{"formula": "NiCu5Au6", "sg": "Immm, orthorhombic", "xc": "DFT (r2SCAN)", "average net Bader charge per Ni atom [e]": 0.29, "average net Bader charge per Cu atom [e]": 0.36, "average net Bader charge per Au atom [e]": -0.35}
{"formula": "Li2GeVO5", "sg": "P4/nmm, tetragonal", "xc": "r2SCAN+U", "average net Bader charge per Li atom [e]": 0.91, "average net Bader charge per Ge atom [e]": 2.47, "average net Bader charge per V atom [e]": 2.15, "average net Bader charge per O atom [e]": -1.29}
{"formula": "Ba2CuAu6Bi", "sg": "C2/m, monoclinic", "xc": "DFT (r2SCAN)", "average net Bader charge per Ba atom [e]": 1.41, "average net Bader charge per Cu atom [e]": 0.24, "average net Bader charge per Au atom [e]": -0.51, "average net Bader charge per Bi atom [e]": 0.00}
{"formula": "Cm3Re2O10", "sg": "C2/m, monoclinic", "xc": "DFT (r2SCAN)", "Bader partial charge averaged over Cm sites [e]": 2.21, "average net Bader charge per Re atom [e]": 2.58, "average net Bader charge per O atom [e]": -1.18}
{"formula": "Sr2CaMg2", "sg": "P4/mbm, tetragonal", "xc": "DFT (r2SCAN)", "average net Bader charge per Sr atom [e]": 1.18, "average net Bader charge per Ca atom [e]": 0.77, "average net Bader charge per Mg atom [e]": -1.56}
{"formula": "BaMn(PO4)2", "sg": "C2/m, monoclinic", "xc": "r2SCAN+U", "average net Bader charge per Ba atom [e]": 1.72, "average net Bader charge per Mn atom [e]": 2.15, "average net Bader charge per P atom [e]": 3.88, "average net Bader charge per O atom [e]": -1.45}
{"formula": "K3EuGe3O8(OH)2", "sg": "Pnma, orthorhombic", "xc": "DFT (r2SCAN)", "average net Bader charge per K atom [e]": 0.88, "average net Bader charge per Eu atom [e]": 2.18, "average net Bader charge per Ge atom [e]": 2.43, "average net Bader charge per O atom [e]": -1.33, "average net Bader charge per H atom [e]": 0.62}
{"formula": "Mg2Pd3Bi2", "sg": "R3m, rhombohedral", "xc": "DFT (r2SCAN)", "average net Bader charge per Mg atom [e]": 1.59, "average net Bader charge per Pd atom [e]": -0.99, "average net Bader charge per Bi atom [e]": -0.11}
{"formula": "ZnGa2TeSe3", "sg": "P1, triclinic", "xc": "r2SCAN+rVV10", "average net Bader charge per Zn atom [e]": 0.75, "average net Bader charge per Ga atom [e]": 0.97, "average net Bader charge per Te atom [e]": -0.46, "average net Bader charge per Se atom [e]": -0.75}
{"formula": "KMgRuCl6", "sg": "P312", "xc": "r2SCAN+rVV10", "average net Bader charge per K atom [e]": 0.88, "average net Bader charge per Mg atom [e]": 1.73, "average net Bader charge per Ru atom [e]": 1.23, "average net Bader charge per Cl atom [e]": -0.64}
{"formula": "Sr6CuAu2", "sg": "Pnnm, orthorhombic", "xc": "DFT (r2SCAN)", "average net Bader charge per Sr atom [e]": 1.08, "average net Bader charge per Cu atom [e]": -2.02, "average net Bader charge per Au atom [e]": -2.24}
{"formula": "ErScO2Te", "sg": "P21/m", "xc": "DFT (r2SCAN)", "average net Bader charge per Er atom [e]": 2.07, "average net Bader charge per Sc atom [e]": 2.01, "average net Bader charge per O atom [e]": -1.39, "average net Bader charge per Te atom [e]": -1.29}